{"compound": "BiO₄V", "space_group": "#115", "system": "at the lattice parameters of BiTaO₄", "method": "DFT (PBE)", "electronic density of states near the Fermi level (within about 0.2 eV) [states/eV per atom]": 0.496, "spin polarization near the Fermi level [%]": 47.38, "largest atomic spin magnetic moment [μ_B]": 0.468}
{"compound": "Fe₃In₂Mo₃", "space_group": "#166", "method": "PW91", "electronic density of states near the Fermi level (within about 0.2 eV) [states/eV per atom]": 0.975, "spin polarization near the Fermi level [%]": 2.30, "largest atomic spin magnetic moment [μ_B]": 2.081}
{"compound": "LuNi₂ Laves phase", "space_group": "#227", "system": "uniaxial [001] strain of +1.6%", "method": "DFT (PBE)", "electronic density of states near the Fermi level (within about 0.2 eV) [states/eV per atom]": 0.685, "E_strain [meV per atom]": 1.184, "σ_uniaxial (tensile > 0) [GPa]": 1.790}
{"compound": "Al₄CuRh", "space_group": "#123", "method": "DFT (PBEsol)", "electronic density of states near the Fermi level (within about 0.2 eV) [states/eV per atom]": 0.454}
{"compound": "AuPd₃Sn₂", "space_group": "#164", "method": "PW91", "electronic density of states near the Fermi level (within about 0.2 eV) [states/eV per atom]": 0.321}
{"compound": "Ge₂PbSn", "space_group": "#160", "system": "uniaxially strained by +1% along [0001], zero transverse strain", "method": "DFT (PBE)", "electronic density of states near the Fermi level (within about 0.2 eV) [states/eV per atom]": 0.132, "E_strain [meV per atom]": 0.679, "σ_uniaxial (tensile > 0) [GPa]": 0.766}
{"compound": "NbV", "space_group": "#221", "system": "at the lattice parameters of NbW", "method": "SCAN", "electronic density of states near the Fermi level (within about 0.2 eV) [states/eV per atom]": 1.234, "average Fermi velocity [10⁵ m/s]": 4.260, "spin polarization near the Fermi level [%]": -39.43, "largest atomic spin magnetic moment [μ_B]": 1.332}
{"compound": "δ′-NbN", "space_group": "P63/mmc", "method": "DFT (PBE)", "electronic density of states near the Fermi level (within about 0.2 eV) [states/eV per atom]": 0.205, "average Fermi velocity [10⁵ m/s]": 4.467}
{"compound": "TaNiSi2", "space_group": "Pmn21", "method": "DFT (PBEsol)", "electronic density of states near the Fermi level (within about 0.2 eV) [states/eV per atom]": 0.524}
{"compound": "Ti2Ru4PtAl3", "space_group": "R3m", "system": "+3% uniaxial strain along [0001]", "method": "DFT (PBEsol)", "electronic density of states near the Fermi level (within about 0.2 eV) [states/eV per atom]": 0.359}
{"compound": "Se₂TaTe₂W", "space_group": "#156", "system": "external pressure of 8 GPa", "method": "optB88-vdW", "electronic density of states near the Fermi level (within about 0.2 eV) [states/eV per atom]": 0.523}
{"compound": "Mo₃W", "space_group": "#123", "method": "r2SCAN meta-GGA", "electronic density of states near the Fermi level (within about 0.2 eV) [states/eV per atom]": 0.479}
{"compound": "AsCrSY", "space_group": "#129", "system": "at the lattice parameters of LaCrAsS", "method": "DFT (PBEsol)", "electronic density of states near the Fermi level (within about 0.2 eV) [states/eV per atom]": 0.259, "largest atomic spin magnetic moment [μ_B]": 2.808}
{"compound": "MnNi", "space_group": "#166", "method": "DFT-LDA", "remark": "doubtful", "electronic density of states near the Fermi level (within about 0.2 eV) [states/eV per atom]": 1.619, "average Fermi velocity [10⁵ m/s]": 2.877}
{"compound": "GeNi₆Si₂", "space_group": "#189", "method": "DFT (PBE)", "electronic density of states near the Fermi level (within about 0.2 eV) [states/eV per atom]": 0.420}
{"compound": "Ta2Nb2CN3", "space_group": "P-6m2", "method": "SCAN", "remark": "doubtful", "electronic density of states near the Fermi level (within about 0.2 eV) [states/eV per atom]": 0.356}
{"compound": "Ga₂GeSe₂Te₂", "space_group": "#119", "system": "at the lattice parameters of GeSb₂Se₂Te₂", "method": "r2SCAN meta-GGA", "electronic density of states near the Fermi level (within about 0.2 eV) [states/eV per atom]": 0.460}
{"compound": "MoN₂Nb", "space_group": "#164", "system": "uniaxial [0001] strain of +1%", "method": "DFT (PBEsol)", "electronic density of states near the Fermi level (within about 0.2 eV) [states/eV per atom]": 0.405}
{"compound": "MgLa2Ge2", "space_group": "P4/mbm", "system": "-3% uniaxial strain along [110]", "method": "r2SCAN meta-GGA", "electronic density of states near the Fermi level (within about 0.2 eV) [states/eV per atom]": 0.340}
{"compound": "stannite CoCu₂S₄Sn", "method": "SCAN", "remark": "not the ground state", "electronic density of states near the Fermi level (within about 0.2 eV) [states/eV per atom]": 0.097, "spin polarization near the Fermi level [%]": 4.29, "largest atomic spin magnetic moment [μ_B]": 2.132}
{"compound": "Pb₂Te₃Zn", "space_group": "#164", "method": "DFT (PBE)", "remark": "doubtful", "electronic density of states near the Fermi level (within about 0.2 eV) [states/eV per atom]": 0.059}
{"compound": "Ge₂IrNi₃Si₂", "space_group": "#6", "system": "+4.5% biaxial (100) strain at constant perpendicular cell length", "method": "r2SCAN meta-GGA", "electronic density of states near the Fermi level (within about 0.2 eV) [states/eV per atom]": 0.340}
{"compound": "AuLi₂Sb", "space_group": "#216", "system": "uniaxial [111] strain of +2.4%", "method": "DFT (PBEsol)", "electronic density of states near the Fermi level (within about 0.2 eV) [states/eV per atom]": 0.085, "E_strain [meV per atom]": 3.244, "σ_uniaxial (tensile > 0) [GPa]": 2.585}
{"compound": "Ba₂FeO₆V", "space_group": "#25", "system": "uniaxial [100] strain of -0.8%", "method": "DFT (PBEsol)", "electronic density of states near the Fermi level (within about 0.2 eV) [states/eV per atom]": 0.274, "spin polarization near the Fermi level [%]": -39.44, "largest atomic spin magnetic moment [μ_B]": 3.182, "E_strain [meV per atom]": 0.463, "σ_uniaxial (tensile > 0) [GPa]": -1.556}
{"compound": "antiperovskite Fe3RhN", "space_group": "Pm-3m", "system": "+0.5% biaxial strain in the (001) plane", "method": "LDA (VWN)", "electronic density of states near the Fermi level (within about 0.2 eV) [states/eV per atom]": 1.110, "spin polarization near the Fermi level [%]": -21.41, "largest atomic spin magnetic moment [μ_B]": 2.405}
{"compound": "NbSnO4", "space_group": "Cmmm", "system": "at 3 GPa", "method": "DFT (PBE)", "electronic density of states near the Fermi level (within about 0.2 eV) [states/eV per atom]": 0.272}
{"compound": "ReSSe", "space_group": "P-3m1", "system": "-2% biaxial strain in the (0001) plane", "method": "r2SCAN+rVV10", "electronic density of states near the Fermi level (within about 0.2 eV) [states/eV per atom]": 0.613}
{"compound": "Cu₄Ge₂Zr₃", "space_group": "#189", "method": "r2SCAN+rVV10", "electronic density of states near the Fermi level (within about 0.2 eV) [states/eV per atom]": 0.338}
{"compound": "Ga₃Y", "space_group": "#221", "system": "external pressure of 10 GPa", "method": "DFT (PBE)", "electronic density of states near the Fermi level (within about 0.2 eV) [states/eV per atom]": 0.371, "average Fermi velocity [10⁵ m/s]": 8.085}
{"compound": "rock-salt CuO", "method": "rSCAN", "electronic density of states near the Fermi level (within about 0.2 eV) [states/eV per atom]": 0.723, "average Fermi velocity [10⁵ m/s]": 4.682}
{"compound": "rock-salt CTa", "method": "DFT (PBEsol)", "electronic density of states near the Fermi level (within about 0.2 eV) [states/eV per atom]": 0.305, "average Fermi velocity [10⁵ m/s]": 9.788}
{"compound": "Sb₃ScSeTe₂", "space_group": "#160", "system": "at the lattice parameters of ScTe₂Bi₃Se", "method": "vdW-DF-C09", "electronic density of states near the Fermi level (within about 0.2 eV) [states/eV per atom]": 0.584}